Computed values

Compound; Symmetry; Case; Theory; Remark; Result
NiAgCu2Al6; P3m1; Mn substituting for Ni, 1 in 4; DFT (PBEsol); -; density of states within about 0.4 eV of the Fermi level 0.246 states/eV per atom
orthorhombic CdPb3S4; #44; (100) surface plane, slab thickness = 4.1 Å; DFT (PBEsol); -; calculated band gap 2.07 eV
2H-TaSe2; P63/mmc; Sb substituting for Ta, 1 in 8; DFT-LDA; doubtful: the cells may differ in a second way, such as a distortion that only some of them made, so their differences needn't come from the stated change; density of states within about 0.4 eV of the Fermi level 0.610 states/eV per atom
D019 Ir3Mo; -; Pt dopant on an Ir site (Pt_Ir), 1-in-18 replacement; DFT (PBEsol); -; substitution energy 0.33 eV